r2SCAN with spin–orbit coupling run on Ge2S3 (space group Pnma), electrons (remark: The undoped crystal's own electrons and holes change the coefficient by 10 μV/K or more up to 10¹⁸ per cm³ at 600 K and up to 10¹⁹ at 900 K, and the second set's often at heavier doping and lower temperature too. Those values hang on the gap, and on giving electrons and holes the same relaxation time. r2SCAN usually makes a gap too narrow. HSE06 gives these bands a gap of 0.99 eV) finished: peak thermoelectric power factor per relaxation time at room temperature = 21 ×10¹⁰ W/(m K² s), peak thermoelectric power factor per relaxation time at 600 K = 42 ×10¹⁰ W/(m K² s), peak thermoelectric power factor per relaxation time at 900 K = 57 ×10¹⁰ W/(m K² s)
r2SCAN and r2SCAN+rVV10 run on Ba2GeTe2F2 (space group No. 115) finished: static k value = 16.2